With r²SCAN, we obtain for interstitial Co atom at a coherent twin interface on the (111) plane of Ge (#227) (net charge +1 e) a local magnetic moment of cobalt at its most stable site in the fault of 1.57 μB and a magnetic moment of the cobalt atom at a site remote from the fault plane of 1.76 μB.